When InPt<sub>4</sub>Rh<sub>4</sub> (space group I4/mmm) is calculated with r2SCAN, the electric field gradient V<sub>zz</sub> at Rh is -0.43 ×10²¹ V/m², the Rh-site field-gradient asymmetry parameter is 0.69, the electric field gradient V<sub>zz</sub> at Pt is 3.51 ×10²¹ V/m² and the Pt-site field-gradient asymmetry parameter is 0.78.

When ZnCuAgF<sub>6</sub> (space group P-31c) (at T = 300 K) is calculated with r2SCAN, the κ<sub>L</sub> along a is 2.4 W m⁻¹ K⁻¹, the lattice thermal conductivity κ<sub>l</sub> in the b direction is 2.4 W m⁻¹ K⁻¹ and the lattice thermal conductivity κ<sub>l</sub> in the c direction is 1.4 W m⁻¹ K⁻¹.